Simulation summary

Fe2CoPd9 (space group P4/mmm), Au substituting for Pd (site 1 of 4), 1 in 36 by MACE-MPA-0 (machine-learned potential) -> energy of substitution 0.09 eV
In4Al3Sb7 (space group Cm, #8), Sn_Sb defect (site 5 of 7), 1 out of 21 by r2SCAN+SOC (remark: doubtful: it includes the strain energy of another functional's geometry) -> energy of substitution 0.86 eV
CdHg3SeTe3 (space group Amm2, #38), Bi_Hg defect (next to 1 Se and 3 Te), 1 out of 12 by r2SCAN meta-GGA -> energy of substitution 1.03 eV
Te (space group Pm-3m, #221), Sb_Te defect, 1 out of 64 by r2SCAN+rVV10 (remark: doubtful) -> energy of substitution -0.11 eV
MnGe2 (space group I4/mcm), Co substituting for Mn, 1 in 8 by r2SCAN+rVV10 (remark: doubtful: it includes the strain energy of another functional's geometry) -> energy of substitution -0.13 eV
In2AlP3 (space group Pm, #6), Zn_Al defect (site 2 of 2), 1 out of 4 by GGA-PBEsol -> energy of substitution 1.33 eV
CdCo2F6 (space group P-31m, #162), Al_Co defect, 1 out of 6 by r2SCAN+rVV10 -> energy of substitution -4.00 eV
MgCd3S4 (space group P3m1, #156), In_Mg defect, 1 out of 4 by GGA-PBEsol (remark: doubtful) -> energy of substitution 2.54 eV
NaSeAsS (space group Cc, #9), Mg_Na defect, 1 out of 8 by MACE-MPA-0+D3(BJ) (machine-learned potential) -> energy of substitution -0.79 eV
TaNb2WP4 (space group Pmm2, #25), Ti_Nb defect (site 2 of 2), 1 out of 8 by GGA-PBEsol -> energy of substitution -0.38 eV
Cu3N (space group Pm-3m), Mo substituting for Cu, 1 in 24 by PET-OMat-S (machine-learned potential) -> energy of substitution 2.03 eV
ScVFe4 (space group F-43m), Lu substituting for Sc, 1 in 4 by GGA-PBEsol (remark: doubtful) -> energy of substitution 0.47 eV
Au13Cu3 (space group Amm2, #38), Pt_Au defect (site 4 of 7), 1 out of 26 by HSE06 hybrid DFT -> energy of substitution -0.01 eV
Ge5Si7 (space group P2, #3), Ga_Ge defect (site 1 of 3), 1 out of 10 by HSE06 hybrid DFT (remark: doubtful: it includes the strain energy of another functional's geometry) -> energy of substitution 0.71 eV
Zr2TaWC4 (space group P2/m), Nb substituting for Ta, 1 in 4 by r2SCAN meta-GGA -> energy of substitution 0.16 eV
SrLa2Bi9 (space group P4/mmm, #123), Ge_Bi defect (site 2 of 4), 1 out of 18 by optB86b-vdW (remark: doubtful: it includes the strain energy of another functional's geometry) -> energy of substitution 0.37 eV
CaTiO3 (space group Imma), As substituting for O (4-fold site), 1 in 24 by GGA-PBEsol -> energy of substitution 8.35 eV
Au2In2SnSb (space group P-4m2, #115), Pb_Sb defect, 1 out of 4 by GGA-PBEsol -> energy of substitution -0.06 eV
Si (space group P2221), As substituting for Si (site 7 of 7), 1 in 36 by GGA-PBEsol -> energy of substitution 0.52 eV
Mo3ReS6Se2 (space group Imm2, #44), Ta_Mo defect (next to 6 S), 1 out of 6 by HSE06+D3(BJ) (remark: doubtful: it includes the strain energy of another functional's geometry) -> energy of substitution -2.42 eV
Sm2Ru2O7 (space group Fd-3m, #227), N_O defect (next to 4 Sm), 1 out of 28 by SevenNet-0 (machine-learned potential) -> energy of substitution 4.53 eV
C (space group P6/mmm), N substituting for C, 1 in 36 by PET-OMat-S (machine-learned potential) (remark: doubtful: it includes the strain energy of another functional's geometry) -> energy of substitution 0.29 eV
In3AsSSe2 (space group Pmn21), Ge substituting for As, 1 in 4 by PET-OMat-S (machine-learned potential) -> energy of substitution 1.07 eV
NiAs-type AlAs (space group P63/mmc, #194), Ge_Al defect, 1 out of 24 by AM05 (remark: doubtful: it includes the strain energy of another functional's geometry) -> energy of substitution 0.91 eV
Nb2Ni2GeSi (space group P4mm), Ta substituting for Nb (next to 4 Ge, 4 Nb, 4 Ni and 1 Si), 1 in 8 by HSE06 hybrid DFT -> energy of substitution 0.21 eV
LaScAu4In2 (space group R-3m, #166), Pd_Au defect (14-fold site), 1 out of 16 by PET-OMat-S (machine-learned potential) -> energy of substitution -0.26 eV
Ca2SnO4 (space group Pbam, #55), Ir_Sn defect, 1 out of 4 by r2SCAN+D3(BJ)-ATM -> energy of substitution 3.58 eV
Cu2GeS3 (space group Cmc21), Si substituting for Ge, 1 in 6 by r2SCAN+D3(BJ) (remark: doubtful: it includes the strain energy of another functional's geometry) -> energy of substitution -0.88 eV
Y2LuScO6 (space group P-6m2), Cl substituting for O (next to 3 Lu), 1 in 18 by GGA-PBEsol -> energy of substitution 5.67 eV
Ba2Cu4GeSb3 (space group C222), Bi substituting for Sb (4-fold site), 1 in 9 by HSE06 hybrid DFT -> energy of substitution 0.36 eV
Y4Rh3Pd (space group P4/mmm, #123), Pt_Rh defect (site 3 of 3), 1 out of 12 by r2SCAN meta-GGA -> energy of substitution -0.79 eV
Al4AsSb3 (space group I-42m, #121), Zn_Al defect (site 1 of 2), 1 out of 16 by LAK (remark: doubtful: it includes the strain energy of another functional's geometry) -> energy of substitution 0.71 eV